- CuCdSn4O6 (space group Pm): DFT-PBEsol near-Fermi-level density of states (DOS, window half-width ≈ 0.4 eV) 0.158 states/eV per atom, electron spin polarization in an energy window around E_F 2.54 %, largest single-site spin moment (m_max) 0.093 Bohr magnetons
- Mg3La2LuN3O3 (space group C2/m): DFT-HSE06 cell volume per atom 14.3 Å3/atom
- MgLi2TiS4 (space group I-42m): DFT-PBEsol hole eff. mass (directional harmonic avg.) 1.548 m₀, G_Hill 12.91 GPa, polycrystalline Young's modulus (Hill) 35.06 GPa, c11 57.60 GPa, c12 39.00 GPa
- Ti2MoRh (space group Fm-3m): vdW-DF-cx near-Fermi-level density of states (DOS, window half-width ≈ 0.4 eV) 0.818 states/eV per atom
- HfZr2Ag (space group P4/mmm), (110) plane strained biaxially by +2%: OFR2 cell volume per atom 21.2 Å3/atom
- Ge3Sc2Se3Te3 (space group R3m), +3.6% biaxial strain in the (0001) plane: r2SCAN+rVV10 calculated band gap 0.00 eV
- Ni2Pd4Au3In3 (space group P3m1), on the lattice of Ni2Pd4Cu3In3: rSCAN calculated band gap 0.00 eV
- NbPt2Ni (space group I4/mmm): DFT-HSE06 (remark: without LO-TO splitting) top zone-centre optical mode 207 cm⁻¹